DFT results

Compound & Symmetry & Case & Method & Remark & Result & lab value \\
\hline
VWO$_{5}$ & I4mm & constrained to the HfWO$_{5}$ lattice & PW91 & - & average DOS within approximately ±0.2 eV of the Fermi level 0.345 states/eV per atom; electron spin polarization in an energy window around E$_{F}$ 93.78 %; largest local spin magnetic moment μ$_{spin}$ 0.983 μB & - \\
L12 LaPd3 & Pm-3m & - & r2SCAN meta-GGA & doubtful & average DOS within approximately ±0.2 eV of the Fermi level 0.230 states/eV per atom; average electron speed at the Fermi level 7.871 10⁵ m/s & - \\
CaAg & Cmcm & - & DFT (PBE) & - & average DOS within approximately ±0.2 eV of the Fermi level 0.596 states/eV per atom; average electron speed at the Fermi level 5.560 10⁵ m/s & - \\
ordered TaW$_{0.5}$Mo$_{0.5}$C$_{2}$ & Amm2 & -3% isotropic strain within the (010) plane & DFT (PBE) & - & average DOS within approximately ±0.2 eV of the Fermi level 0.606 states/eV per atom & - \\
WCu & P4/nmm & - & DFT (PBEsol) & - & average DOS within approximately ±0.2 eV of the Fermi level 0.534 states/eV per atom; average electron speed at the Fermi level 3.972 10⁵ m/s; total energy with respect to the CuPt structure type -74.22 meV/atom & - \\
VHfTaSe6 & P3m1 & +3% biaxial strain in the (0001) plane & DFT-LDA & - & average DOS within approximately ±0.2 eV of the Fermi level 0.509 states/eV per atom; electron spin polarization in an energy window around E$_{F}$ 37.01 %; largest local spin magnetic moment μ$_{spin}$ 1.178 μB & - \\
SnMoSSe3 & P3m1 & - & rev-vdW-DF2 & - & average DOS within approximately ±0.2 eV of the Fermi level 0.354 states/eV per atom & - \\
Sn$_{2}$SiC$_{2}$ & R3m & - & DFT (PBEsol) & doubtful & average DOS within approximately ±0.2 eV of the Fermi level 0.268 states/eV per atom & - \\
MgAl$_{2}$ & Fd$\bar{3}$m & +1.5% isotropic strain within the (001) plane & DFT (PBEsol) & - & average DOS within approximately ±0.2 eV of the Fermi level 0.353 states/eV per atom; energy relative to the unstrained structure 2.113 meV/atom; average in-plane stress (tensile positive) 1.395 GPa & - \\
FePSe$_{3}$ & R$\bar{3}$ & - & DFT-LDA & doubtful & average DOS within approximately ±0.2 eV of the Fermi level 0.586 states/eV per atom & - \\
NiAs-type CrTe & P63/mmc & -1% uniaxial strain along [11-20] & optB88-vdW & - & average DOS within approximately ±0.2 eV of the Fermi level 0.519 states/eV per atom; average electron speed at the Fermi level 3.674 10⁵ m/s; electron spin polarization in an energy window around E$_{F}$ 50.10 %; largest local spin magnetic moment μ$_{spin}$ 3.664 μB & unstrained CrTe (NiAs type, P63/mmc): ordered moment = 2.45 μB (for Cr) \\
SbGaSe$_{2}$Te & C2/m & +3% isotropic strain within the (100) plane & r2SCAN+D3(BJ) & doubtful & average DOS within approximately ±0.2 eV of the Fermi level 0.242 states/eV per atom; energy relative to the unstrained structure 12.21 meV/atom & - \\